| compound | symmetry | case | theory | remark | result |
|---|---|---|---|---|---|
| reaction Ru(C6H6)(tmm)* → Ru(C6H6)* + tmm* on Ru(0001) | - | tmm: trimethylenemethane | r²SCAN+rVV10//rev-vdW-DF2 | the same calculation in rev-vdW-DF2 missed its lab check; the path may rise further; only an estimate, as no saddle converged | energy barrier for the surface reaction from the adsorbed initial state 1.81 eV; E$_a$,app (from the gas-phase reactant) -0.29 eV |
| AlIr | Pm$\bar{3}$m | - | PBEsol on rescaled r²SCAN geometries | not checked against measurements | area-normalized bulk ballistic conductance G$_{bal}$/A along [1$\bar{1}$0] at 300 K 0.321 ×10¹⁵ S/m² |
| the gas-phase reaction Rh(hfac)(C2H4)2 + NH3 → Rh(NH2)(C2H4)2 + Hhfac | - | hfac: hexafluoroacetylacetonato | ωB97M-V//PBE0-D3(BJ) | not checked against measurements | 298 K reaction enthalpy 194.2 kJ mol⁻¹; Δ$_r$G (298 K, 1 bar) 177 kJ mol⁻¹; Δ$_r$G (500 K, 1 bar) 164 kJ mol⁻¹; Δ$_r$G (700 K, 1 bar) 150 kJ mol⁻¹ |
| InP | - | iodine atom occupying a phosphorus lattice site, 1E20 defects/cc, defect charge +2, free-carrier scattering off | PBEsol (partly with r²SCAN force constants) + T-matrix and Boltzmann transport | the same calculation in r2SCAN missed its lab check on dopants that give free carriers | average inverse relaxation time for phonon-defect scattering at 0.5 THz (mass term only) 0.045 ns⁻¹; average inverse relaxation time for phonon-defect scattering at 1 THz (mass term only) 1.3 ns⁻¹; average inverse relaxation time for phonon-defect scattering at 1.5 THz (mass term only) 23 ns⁻¹; average inverse relaxation time for phonon-defect scattering at 2 THz (mass term only) 12 ns⁻¹; average inverse relaxation time for phonon-defect scattering at 3 THz (mass term only) 2.2 ns⁻¹ |